DFT results

crystal  symmetry  case  functional  result
ScIn(PO4)2(10-1) surface  #12  -  r2SCAN  γ_surf 0.9 J m⁻²
thallium indium sulfide-II  #166  -  r²SCAN+rVV10  modulus of elasticity in shear 27 GPa; elastic modulus (E) 70 GPa
CaGaN (calcium gallium nitride)  #129  (110) slab  r²SCAN+rVV10  vacuum work function 3.4 eV
B2 ScCd  -  -  r2SCAN  atomic volume 22 Å3/atom